Calculated properties

At the PBEsol+SOC level, AgMnO2 (space group #2) shows a magnetic moment per atom of 0.0 μ_B/atom.